First-principles data

Crystal; Symmetry; Case; Method; Remark; Result; experiment
Cd1 Na4 P2; R3̄m; -; r2SCAN meta-GGA; -; cell volume per atom 26 A^3/atom; -
Bi1 Cs1 S4 Si1; P2₁/c; -; G0W0 with spin-orbit coupling; -; theoretical E_gap 3.2 eV; -
B33 nitinol; -; -; r2SCAN meta-GGA; -; "modulus of rigidity 45 GPa; Young's modulus E 123 GPa"; "TiNi (austenite, Pm-3m): Young's modulus = 83 GPa (approximate value); TiNi (phase not stated): shear modulus = 27 GPa (parent (austenite) phase)"
Ga2 O5 Sr2; Pbca; -; HSE06 hybrid DFT; -; cell volume per atom 14 A^3/atom; -
Ba1 Sc2 Te4; Pnma; -; the Wannier-Mott model (on r2SCAN's masses and permittivity); by the Wannier-Mott model; theoretical excitonic binding energy entering the optical bandgap 0.03 eV; -
Sc4 Si1 Te3; P6₃/mmc; -; r2SCAN meta-GGA; -; "modulus of rigidity 43 GPa; Young's modulus E 108 GPa"; -
K4 Mo1 Na4 O24 W7; P4mm; -; r2SCAN+rVV10; 50% if the elements aren't told apart; Wulff area fraction of the main facet family 27 %; -
C2 Hf1 Ta1(101̄4) surface; R3̄m; -; RPBE; -; DFT (RPBE) adsorption energy for O* 0.291 eV; -
Ca1 Fe1 Ge2 Mn1; P4/nmm; -; r2SCAN meta-GGA; -; formation energy -0.4 eV per atom; -
Bi1 Ge1 Pr1(010) surface; Cmcm; -; r2SCAN+rVV10; -; surface formation energy 0.9 J m⁻²; -
Si2 W1 Zr2; P4/mbm; -; r2SCAN meta-GGA; -; net spin moment 0.0 μB/atom; -
Nb3B4; Immm; -; r2SCAN+rVV10; -; "particle elongation (Gibbs–Wulff construction) 1.03; flatness of the equilibrium crystal habit 1; Wulff area fraction of the main facet family 45 %; average surface energy of the equilibrium crystal shape 3.28 J m⁻²; E_form (5 nm NP) -0.582 eV per atom; sphericity (Wulff construction) 0.94"; -
Al4 O8 Zr1; C2/m; -; HSE06 hybrid DFT; -; cell volume per atom 11 A^3/atom; -
InAl4Sb5; Imm2; -; r2SCAN+rVV10; -; flatness of the equilibrium crystal habit 1.036; -
Cr5 O12; Pbcn; -; r2SCAN+U; -; "D_calc 3.71 g/cm³; energy relative to the most stable decomposition products 15 meV/atom"; -
Co3 O8 Os1; Immm; -; r2SCAN meta-GGA; -; "particle elongation (Gibbs–Wulff construction) 1.17; flatness of the equilibrium crystal habit 1.28; Wulff area fraction of the main facet family 34 %; average surface energy of the equilibrium crystal shape 1.317 J m⁻²; E_form (5 nm NP) -1.108 eV per atom"; -
Al1 O3 V1(011̄2) surface; R3̄; -; r2SCAN+rVV10; -; "electron affinity at the semilocal level 3.87 eV; semilocal IP 4.20 eV"; -
Ga1 Mo1 O4; I4₁md; -; r2SCAN+U; -; compression modulus 221 GPa; -
Hf2 Ir2 La1; I4/mmm; -; r2SCAN meta-GGA; -; compression modulus 138 GPa; -
Cu2 Sn1; P6₃/mmc; -; r2SCAN meta-GGA; -; formation energy 0.2 eV per atom; -
Cu2 Sn1 Zr1(112̄0) surface; P6₃/mmc; -; PET-MAD, on structures that it relaxed and DFT didn't; on (11−20), with the saddle 0.46 eV below the gas; H₂O dissociation barrier starting from the gas-phase molecule, with energies and relaxed structures from a machine-learned interatomic potential 0.00 eV; -
Sc2RuAg; Fm-3m; (311) surface; r2SCAN+rVV10; -; work function φ 3.5 eV; -
Ba6 Ca7; C2/m; -; DFT (PBEsol); -; "D_calc 2.92 g/cm³; energy relative to the most stable decomposition products 32 meV/atom; total density of states (TDOS) at EF 1.41 per eV per atom"; -
Nb4 Si1 Te4(210) surface; Pbam; -; RPBE; -; "DFT (RPBE) adsorption energy for H* 0.85 eV; DFT (RPBE) adsorption energy for N* 1.49 eV; hydrogen adsorption energy minus nitrogen adsorption energy calculated with the RPBE functional -0.64 eV"; -